Simulation summary

Q: What does r²SCAN with HSE06 band edges give for the Nᵢ defect in corundum (Al₂O₃) (remark: a lower state may be missing; an unsure finite-size correction; the host's gap may be too narrow)?
A: The ε(+3/+1) − E_v is 2.29 eV and the E_c − ε(+3/+1) is 5.82 eV.

Task: estimate the HSE06-D3(BJ)//r²SCAN+rVV10 result for the reaction SiH2Cl* → SiH2* + Cl* (decomposition of an adsorbed fragment; the group's Cl moves to a surface Si atom that is three or more bonds from its site, and its Si atom bonds to a surface Si atom that is two bonds from its site) at the two atoms of one dimer (Si-SiH2Cl and Si-Cl) on otherwise clean Si(001)-2×1 with an in-plane strain of +3.0% (2.51 nm² cell) (remark: not checked against measurements; a bare dimer is flat rather than buckled in some state; on this stretched face a flat dimer may be lower; the path was followed in a higher electronic state).
Answer: E_rxn -0.58 eV

Task: estimate the rev-vdW-DF2 result for the dissociation of adsorbed CCHCHCHC(C)CHC into adsorbed CCHC(C)CHCHCC and H on CO-precovered Ru(0001) (3.9 CO per nm²) (1.02 nm² cell) (remark: this method missed its lab check on clean surfaces' barriers; the barrier may be too high, as the path starts above the reactants' lowest state).
Answer: E_TS − E_IS, with the adsorbed reactant as initial state 1.59 eV, reverse barrier referenced to the products adsorbed separately 0.99 eV and E_TS(covered) − E_TS(clean), both relative to the gas phase 0.18 eV

Q: What does r²SCAN give for a Zn atom (bonded to 5 O; 2.99 Å from the defect) at interstitial H (charge -1; as a hydroxyl; nearest metals Zn at 2.5 Å, In at 2.5 Å, Zn at 2.6 Å, Zn at 2.6 Å and In at 2.7 Å) in amorphous In-Ga-Zn-O (In:Ga:Zn = 1:1:4) (remark: such values missed their lab check; a learned potential made the glass; it may ionize in a larger cell; metals trap two of the electrons, and in HSE06 such forms are almost never as stable as charge +1; includes a lasting rearrangement of the glass; the sign means little, as η is near 1)?
A: The ⁶⁷Zn NMR quadrupolar coupling parameter C_Q is 20.7 MHz and the electric field gradient asymmetry parameter is 0.96.

Q: What does RPBE//rev-vdW-DF2 give for cyclo[CCCCHCHCH] adsorbed on WSi₂(112), tetragonal polymorph, Si-terminated (remark: the same calculation in rev-vdW-DF2 missed its lab check)?
A: The formation energy relative to CH₄(g) and H₂(g) is 8.14 eV.

Task: estimate the LAK with a full core hole on r²SCAN geometries result for an O atom (neighbours Ga at 1.84 Å (which has 5 O), Ga at 1.93 Å (6 O), Ga at 2.12 Å (5 O), Ga at 2.15 Å (5 O)) in amorphous form of Ga₂O₃ (defect-free, quenched sample 1, 1 eV broadening, energy scale calibrated to ZnO's measured peak) (remark: not checked against measurements; a learned potential made the glass).
Answer: oxygen K-edge photoabsorption cross section at peak 1 of 4 1.19 Mb, O K-edge XAS intensity at the top of peak 2 of 4 (as a cross section) 0.84 Mb, O K-edge NEXAFS cross section at the 3rd of 4 maxima 0.80 Mb and photoabsorption cross-section σ at O K-edge peak 4 of 4 0.57 Mb

Q: What does transition-state theory on r²SCAN+rVV10 give for the reaction Hthd → thd* + H* (by O-H scission, opening one of the surface's Si-O bonds; Hthd = 2,2,6,6-tetramethyl-3,5-heptanedione (enol)) on methylated amorphous SiO₂ with 2.8 Si-CH₃/nm² and 1.4 OH/nm² (model of SiOCH) (1.45 nm² cell, gas at 10 Pa) (remark: this method missed its lab check on sticking probabilities; one patch of a glass that a learned potential made; the slab may have a lower form; with estimated vibrations)?
A: The log10 of the frequency factor for reaction of the adsorbed molecule in s⁻¹ at 250 °C is 11.8 and the log10 k_fwd (k_fwd in s⁻¹, adsorbed reactant) at 250 °C is -4.4.

Q: What does PBE0-D3(BJ)//ωB97X-D3(BJ) give for the removal of one bromine atom from an isolated RuO₂Br₂ molecule to leave RuO₂Br (remark: not checked against measurements)?
A: The bond dissociation energy D_0 is 1.96 eV.

Q: What does r²SCAN+rVV10 give for acetylacetone (enol) adsorbed on β-Si3N4(0001) with 6.0 NH2 and 6.0 NH per nm² (coverage 0.67 per nm², intact) (remark: at best metastable, as a reacted form is lower in r2SCAN+rVV10)?
A: The adsorbate charge state from Bader charge analysis (net charge, electron gain negative) is -0.01 e and the adsorption-induced change in vacuum level, ΔE_vac is -0.20 eV.

Q: What does HSE06 ΔSCF on r²SCAN+rVV10 geometries give for an N atom (bonded to 2 C and P; one of 3 alike) of gaseous tris(dimethylamino)phosphine (P(NMe2)3) (isolated molecule)?
A: The nitrogen 1s ionisation energy referred to the vacuum level and calibrated against one measured line is 403.97 eV and the N 1s CLS relative to N coordinated to 3 H in an isolated NH₃ molecule is -1.55 eV.

Q: What does PBEsol on r²SCAN+rVV10 geometries give for ferroelectric orthorhombic (Pca2_1) Hf₀.₅Zr₀.₅O₂(001) sandwiched between RuAl(110) electrodes under short-circuit conditions (8 cation planes thick, ordered alloy, CsCl-type RuAl strained to fit the film, abrupt single-domain model, polarization counted from cubic fluorite, polarized from bottom to top, with one O moved from the film's outermost layer into the electrode at the top interface, one per 79 Å², neutral cell) (remark: not checked against measurements; an unfinished lab check has two electrodes in the wrong order)?
A: The energy cost of moving the O atom from the film into the electrode is 2.31 eV.

Task: estimate the ωB97M-V/SMD//B3LYP-D4 result for the Si–H bond-breaking reaction of the model silicon cluster SiH(SiH₃)₂-H with water in the aqueous phase (3 further explicit waters, in pure water, associative path) (remark: this method missed its lab check).
Answer: ΔG‡(25 °C, largest rise from reactants or any earlier minimum) 127.8 kJ/mol and log10 k (Eyring, per bond, k in s⁻¹, 25 °C, pure water) -9.6

Task: estimate the r²SCAN + defect scattering theory result for off-center H on Al's site in IrAl [Pm-3m] (remark: not checked against measurements; may not be converged with the cell's size; spin-orbit coupling would change it).
Answer: residual resistivity per atomic percent in the dilute limit 4.75 μΩ cm per at.%

Task: estimate the LAK with a full core hole on r²SCAN geometries result for an O atom (neighbours Ga at 1.80 Å (which has 4 O), Ga at 1.83 Å (4 O), Ga at 2.34 Å (5 O); 2.99 Å from the defect) at an O vacancy (charge +2; the missing O was bonded to 1 Ga and 2 Zn; nearest metals Zn at 2.4 Å, Zn at 2.6 Å, Ga at 2.8 Å, Ga at 3.4 Å and Ga at 3.4 Å) in amorphous In-Ga-Zn-O (In:Ga:Zn = 1:3:2) (1 eV broadening, energy scale calibrated to ZnO's measured peak) (remark: not checked against measurements; a learned potential made the glass).
Answer: oxygen K-edge photoabsorption cross section at peak 1 of 5 0.86 Mb, O K-edge XAS intensity at the top of peak 2 of 5 (as a cross section) 0.81 Mb, O K-edge NEXAFS cross section at the 3rd of 5 maxima 0.69 Mb, photoabsorption cross-section σ at O K-edge peak 4 of 5 0.41 Mb and photoabsorption cross-section σ at O K-edge peak 5 of 5 0.44 Mb

Task: estimate the HSE06 ΔSCF on r²SCAN+rVV10 geometries result for a C atom (in C3H9Si; bonded to 3 H and Si; one of 3 alike) of the adsorbed product of the step SiMe3Cl → SiMe3* + Cl* on bare m-HfO₂(-111) surface (coverage 0.76 per nm²) (remark: not checked against measurements; the product may have lower forms).
Answer: ΔBE(C 1s) vs. C bonded to 3 H and 1 Si in Me3SiCl(g) -1.05 eV

Task: estimate the r²SCAN+rVV10 result for the reaction Mo(NMe2)4 → Mo(NMe2)3* + NMe2* (Mo(NMe2)4 = tetrakis(dimethylamido)molybdenum) at a full inhibitor layer of (dimethylamino)trimethylsilane (bound by SiMe3(NMe2) → SiC5H14N* + ½ H2; 2.0 per nm²), less one molecule per cell, on bare Mo(110) (1.54 nm² cell).
Answer: reacting Mo-N distance at the transition state (shorter of two) 2.13 angstrom, longer of the two reacting Mo-N distances at the TS 2.83 angstrom and saddle-point distance d_TS between the reacting Mo atoms 2.60 angstrom

Task: estimate the ωB97M-V/SMD//B3LYP-D4 with no outer waters result for [FeCl(OH)(H₂O)₄]+ in aqueous media (octahedral, sextet).
Answer: Fe–Cl Wiberg bond index 0.51, Fe–OH Wiberg bond index 0.66, lowest Wiberg index between iron and an aqua ligand 0.15 and max. WBI(Fe–OH2) 0.20

Q: What does ωB97M-V with measured sublimation enthalpies and rev-vdW-DF2's formation energy of the solid give for the reaction Ni(CH2CHCH2)Cp(g) + 2 SiH3N(CH3)2(g) → NiSi2(s) + 2 CH3NCH2(g) + 4 C2H2(g) + 5 H2(g) (remark: this method missed its lab check)?
A: The Δ_rH(298 K) is 8.22 eV.

Task: estimate the ωB97X-D3(BJ) result for gaseous ZnH(CF3) (name: hydrido(trifluoromethyl)zinc).
Answer: zero-point vibrational energy (ZPVE) 0.534 eV, lowest vibrational frequency in the harmonic approximation 162 1/cm and highest harmonic frequency 1977 1/cm

Q: What does r²SCAN+rVV10 give for monoclinic (P21/c) Hf0.5Zr0.5O2 with Y on 3.12% of the cation sites and H on 1.56% of the anion sites (stress-free, one quasi-random Zr16Hf15YO63H cell)?
A: The mean strain-clamped static permittivity, electronic plus ionic is 18.3, the lowest eigenvalue of the clamped static dielectric tensor is 15.1, the intermediate principal static dielectric constant at constant strain is 19.1 and the largest principal static relative permittivity ε^S is 20.6.

Task: estimate the ωB97M-V/SMD//B3LYP-D4 result for the intermediate in the aqueous cleavage of the Si-O bond of Si(CH3)2F-OSiH3 (a cluster model of a low-k organosilicate) by acid hydrolysis with H3O⁺ (3 further explicit waters, etchant at 1 mol/L, associative path; at this point: adduct) (remark: a structure keeps a stray imaginary mode).
Answer: Wiberg bond index (WBI) for the Si-O bond to the departing group 0.30, q_IAO(central Si) 1.71 e and q_IAO(leaving O) -0.85 e

Q: What does DD-RSH-CAM give for interstitial N in cubic Y2O3 [Ia-3] (remark: a lower state may be missing; the guest may have taken a host atom's site; the host's gap may be too wide; this method missed its lab check)?
A: The ε(-1/-3) − E_v is 4.62 eV and the E_c − ε(-1/-3) is 2.46 eV.

Q: What does ωB97M-V/SMD//B3LYP-D4 give for the third transition state for cleavage of the Ge–O bond in the GeO₂ cluster model Ge(OH)F₂-OGe(OH)₃ by HF₂⁻ in aqueous solution (3 further explicit waters, etchant at 1 mol/L, associative path; at this point: H transfer)?
A: The Wiberg bond index (WBI) for the Ge-O bond to the departing group is 0.46, the q_IAO(central Ge) is 1.82 e and the q_IAO(leaving O) is -0.86 e.

Task: estimate the r²SCAN+rVV10 result for one CO2 molecule on free-standing monolayer h-BN with a ten-atom hole (two fused rings) whose 8 rim atoms each carry one H (the relaxed defect's two sides differ, and one is called the upper).
Answer: ZPE correction (permeation TS minus free-gas reference) 0.016 eV